DFT results

Compound; System; Theory; Remark; Result
otherwise bare Si(001)-2×1 surface with rebonded SB-type steps; reaction Cl* + H* → HCl(g) (recombinative desorption) at two neighbouring rebonded atoms at a step's foot (Si-Cl and Si-H), A = 4.73 nm² per surface cell; HSE06-D3(BJ)//r2SCAN+rVV10; "r2SCAN+rVV10 missed its lab check on barriers; a structure isn't fully relaxed; no saddle was found; other bonds change too; the steps were kept buckled, though a level form with spins is lower in some methods"; forward activation energy 3.08 eV
amorphous SiO₂ with a surface OH concentration of 4.1 × 10¹⁴ cm⁻²; etch step (*O)2Si(OH)2 + HF(g) → (*O)SiF(OH)2 + *OH (HF breaking the Si-O back bond), four-coordinate silicon site, initial bond distances to oxygen 1.60, 1.63, 1.64 and 1.64 Å, 1.45 nm² cell; RPBE//r2SCAN+rVV10; "r2SCAN+rVV10 missed its lab check on barriers; one patch of a glass that a learned potential made; one site of one small amorphous model; the surface is metastable, as it has a lower form"; "activation energy from the adsorbed state 1.14 eV; ETS relative to the separated reactants 0.98 eV"